Computed values

[r2SCAN meta-GGA] 4H-SiC, C-on-Si antisite adjacent to Si-site As (C_{Si}–As_{Si}), 4H polytype, charge +1, on the Si site with 4 C at 1.88 to 1.89 Å, atom: Si with 4 C at 1.86 to 1.95 Å, 3.1 Å from the defect: ground-state q_Bader(Si) = 2.72 e, defect-induced change in the Bader charge on silicon = -0.02 e